DFT results

Sc2InAl2N5 (C2/m, monoclinic)
functional: PW91
energy relative to the Imm2 order with 37% unlike pairs: 0.167 meV/atom